Simulation summary

When an In atom (neighbours O at 2.06, 2.13, 2.20, 2.26, 2.30 and 2.32 Å; nearest metal Ga at 3.06 Å) in amorphous InGaZnO4 of low density (5.24 g/cm³) (defect-free, quenched sample 3) is calculated with r2SCAN ΔSCF (remark: not checked against measurements; a learned potential made the glass), the core-level In 3d binding-energy shift (relative to its element's mean in the defect-free film) is -0.52 eV.